First-principles data

At the r2SCAN level, the (100) surface of BaSrAs3 (Pnna) shows a r²SCAN adsorption energy E_ads of molecularly adsorbed NH3 of -0.62 eV.
At the HSE06 level, BaYCuS3 (Cmcm) shows a theoretical smallest valence-to-conduction band separation at the same k-point of 2.37 eV and a theoretical E_g (with SOC) of 2.11 eV.
At the r2SCAN+U+rVV10 level, the (100) surface of spinel ZnGa2O4 (Fd-3m) shows a surface energy σ of 1.60 J/m².
According to PBEsol, a (010)-oriented surface of ScZr2N3 (No. 71) has a WF of 2.22 eV.
According to r2SCAN, GdLu3S6 (P21/m) (remark: the magnetic order is undecided) has a magnetization M of 0.70 Bohr magnetons per atom.
According to r2SCAN, SrPd4P3 (No. 123) has a ρ of 7.52 g/cm³, an energy relative to competing phases of 54 meV atom⁻¹, a cohesion energy of 4.26 eV/atom and a DOS at the Fermi level of 0.52 per eV per atom.
According to r2SCAN+rVV10, Zr3NbC4 (No. 166) has a magnetization M of 0.00 Bohr magnetons per atom.
At the r2SCAN level, Sr2Ir3O8 (No. 12) shows an elongation ratio of the Wulff shape of 1.18, a Wulff shape flatness of 1.178, a Wulff area fraction of the main facet family of 30 %, a mean specific surface energy of the Wulff polyhedron of 1.00 J/m², a 5 nm particle formation energy of -1.496 eV/atom and an equilibrium morphology sphericity of 0.92.
According to r2SCAN+U, ordered inverse spinel Mn2TiO4 has a formation enthalpy of -2.59 eV/atom. In the lab, it shows a formation enthalpy of -1750 kJ/mol (tetragonal, 298 K).
According to r2SCAN, EuMg2As2 (No. 164) (remark: the magnetic order is undecided) has a magnetization M of 1.40 Bohr magnetons per atom.
According to r2SCAN, a neutral Ni vacancy in Nd11Ni4In9 (No. 65) (remark: 4f moments left out) has a net moment change per monovacancy (ΔM_vac) of 0.00 μ_B.
At the r2SCANh level, ScIn7Si8O28 (C2) shows a magnetization M of 0.00 Bohr magnetons per atom.
According to r2SCAN, a (20-21)-oriented surface of Ce2Ru3Ir3B4 (No. 191) has a surface energy σ of 2.41 J/m².
At the r2SCAN level, CuGeAsS (Pca21) shows a magnetization M of 0.00 Bohr magnetons per atom.
At the r2SCAN level, a neutral S vacancy in Mg2GeS4 (No. 62) shows a net moment change per monovacancy (ΔM_vac) of 0.00 μ_B.
According to HSE06, CaLa2Te4 (No. 122) has a theoretical smallest valence-to-conduction band separation at the same k-point of 1.85 eV and a theoretical E_g (with SOC) of 1.53 eV.
According to r2SCAN, a (010)-oriented surface of HfVO4 (No. 12) has a ΔE_ads (molecularly adsorbed H2O, this calculation's functional) of -1.11 eV.
According to r2SCAN+rVV10, BaSe2S (No. 113) has a bulk modulus B_0 of 37 GPa.
At the r2SCAN level, a (20-21)-oriented surface of Zr3GeN2 (No. 194) shows a surface energy σ of 1.67 J/m².
At the r2SCAN+rVV10 level, NiSbSe (P213) shows a formation enthalpy of -0.33 eV/atom.
At the r2SCAN+rVV10 level, TiS3 (P21/m) shows an energy cost of exfoliation per unit area (ΔE_exf) of 22.2 meV/Å^2.
According to r2SCAN, ZrTi5N6 (No. 12) has a formation enthalpy of -1.91 eV/atom.
At the r2SCAN with independent particles and HSE06's gap, at long wavelengths level, CuAu-ordered Ga2AsP (P-4m2) (gap: HSE06, wavelength: 589, thickness: 500) shows an independent-particle refractive index in the long-wavelength limit of 3.11 and a Δn(ω→0) in the IPA of 0.003.
At the r2SCAN level, Hf5ZrC5 (No. 8) shows a magnetization M of 0.00 Bohr magnetons per atom.